First-principles data

According to r2SCAN, MgCdSc8Zr2 (I4/mmm) (+1.6% biaxial strain in the (110) plane, other dimensions held) has a density of states within about 0.4 eV of the Fermi level of 1.363 states/eV per atom, an energy relative to the unstrained cell of 5.728 meV/atom and a mean in-plane stress, positive in tension of 2.274 GPa.
At the HISS level, Ta4Nb4MnFe (No. 65) shows a density of states within about 0.4 eV of the Fermi level of 0.567 states/eV per atom.
According to TM, Ta3P5 (Cmcm) has a density of states within about 0.4 eV of the Fermi level of 0.538 states/eV per atom.
At the HSE06 level, Sc6CoNi3Zn2 (I4mm) shows a density of states within about 0.4 eV of the Fermi level of 0.488 states/eV per atom.
According to AM05, zinc-blende GaBi (F-43m) has a density of states within about 0.4 eV of the Fermi level of 0.118 states/eV per atom and a highest zone-centre vibration of the computed cell of 183.6 cm⁻¹.
At the OFR2 level, Pb5Ge4Si3 (No. 156) shows a density of states within about 0.4 eV of the Fermi level of 0.300 states/eV per atom.
According to rev-vdW-DF2, ScNbGe (No. 129) has a density of states within about 0.4 eV of the Fermi level of 0.782 states/eV per atom.
According to r2SCAN, Pt2PdAu3 (No. 164) has a density of states within about 0.4 eV of the Fermi level of 0.636 states/eV per atom and a highest zone-centre vibration of the computed cell of 183.1 cm⁻¹.
According to r2SCAN, Hf2TiRu3Fe3Pb3 (No. 44) has a density of states within about 0.4 eV of the Fermi level of 0.440 states/eV per atom.
According to r2SCAN+rVV10+SOC, Ti6AlSiC4 (No. 187) has a density of states within about 0.4 eV of the Fermi level of 0.304 states/eV per atom.
At the LDA level, Ti3GaC (No. 63) shows a density of states within about 0.4 eV of the Fermi level of 0.718 states/eV per atom.
At the HSE06 level, Ta3Ir6CuAu2 (No. 71) shows a density of states within about 0.4 eV of the Fermi level of 0.356 states/eV per atom and an energy of mixing from TaIr2Cu and TaIr2Au in the I4/mmm structure of -0.361 meV/atom.
At the LDA level, Ga7NSb6 (No. 160) shows a density of states within about 0.4 eV of the Fermi level of 0.145 states/eV per atom.
According to LDA, Ca3FeCu2O6 (C2/m) has a density of states within about 0.4 eV of the Fermi level of 0.337 states/eV per atom, a spin polarisation near the Fermi level of -62.16 % and a largest spin moment on one atom of 2.605 μB.
At the optB86b-vdW+SOC level, CrCu3Te2Se2 (No. 35) shows a density of states within about 0.4 eV of the Fermi level of 0.389 states/eV per atom, a largest spin moment on one atom of 1.498 μB and a largest orbital moment on one atom, in size of 0.006 μB.
According to rMS-RPBEl, Y2IrAuC (No. 123) has a density of states within about 0.4 eV of the Fermi level of 0.339 states/eV per atom.
According to LDA, InBi2Te (No. 2) has a density of states within about 0.4 eV of the Fermi level of 0.316 states/eV per atom.
According to r2SCAN, Zr2As2TeSe (No. 44) has a density of states within about 0.4 eV of the Fermi level of 0.201 states/eV per atom.
According to HISS, ZnPbSb2 (I-42d) has a density of states within about 0.4 eV of the Fermi level of 0.040 states/eV per atom.
At the PBEsol level, SrPdAgGe2 (No. 22) shows a density of states within about 0.4 eV of the Fermi level of 0.448 states/eV per atom.
At the LDA level, NbV3Au3 (No. 183) (remark: not the ground state; doubtful) shows a density of states within about 0.4 eV of the Fermi level of 1.298 states/eV per atom.
At the HSE06 level, Ti2TaMo3 (Pm) shows a density of states within about 0.4 eV of the Fermi level of 0.650 states/eV per atom.
According to HSE12, YScGe2 (No. 6) has a density of states within about 0.4 eV of the Fermi level of 0.368 states/eV per atom, a highest zone-centre vibration of the computed cell of 242.8 cm⁻¹ and an energy of mixing from ScGe and YGe in the Cmcm structure of 31.36 meV/atom.
At the r2SCAN level, HfZrIr4Ga2 (Cmmm) shows a density of states within about 0.4 eV of the Fermi level of 0.225 states/eV per atom, a highest zone-centre vibration of the computed cell of 264.0 cm⁻¹ and an energy of mixing from HfIr2Ga and ZrIr2Ga in the I4/mmm structure of 0.300 meV/atom.
According to r2SCAN, Ba3FeNb2O9 (P-3m1) has a density of states within about 0.4 eV of the Fermi level of 0.130 states/eV per atom, a spin polarisation near the Fermi level of -97.98 %, an elastic constant C11 of 197.9 GPa, an elastic constant C12 of 121.6 GPa, an elastic constant C13 of 116.5 GPa and an elastic constant C33 of 271.2 GPa.
At the PBEsol level, Ga5B2As4Sb3 (No. 160) shows a density of states within about 0.4 eV of the Fermi level of 0.082 states/eV per atom.
At the LDA level, NiIn2 (No. 225) (remark: doubtful) shows a density of states within about 0.4 eV of the Fermi level of 0.385 states/eV per atom.
According to HISS, Sr2PN (Cm) (remark: doubtful: it relaxed to a cell whose proportions differ from the given one's by over 8%) has a density of states within about 0.4 eV of the Fermi level of 0.278 states/eV per atom and an energy of mixing from SrN and SrP in the C2/m structure of 117.8 meV/atom.
At the PBEsol+D3(BJ) level, CdAlSbO (No. 8) shows a density of states within about 0.4 eV of the Fermi level of 0.168 states/eV per atom.
At the LDA level, Sc2MnRu3Si4 (No. 21) shows a density of states within about 0.4 eV of the Fermi level of 0.675 states/eV per atom, a spin polarisation near the Fermi level of -14.05 % and a largest spin moment on one atom of 2.116 μB.
At the r2SCAN level, Sn2Si3Ge3 (Pm) shows a density of states within about 0.4 eV of the Fermi level of 0.039 states/eV per atom, a highest zone-centre vibration of the computed cell of 382.0 cm⁻¹ and an energy of mixing from SnGe3 and SnSi3 in the R3m structure of 18.73 meV/atom.
At the r2SCAN+D4 level, Ba2MgInAu4Zn4 (C2/m) shows a density of states within about 0.4 eV of the Fermi level of 0.417 states/eV per atom.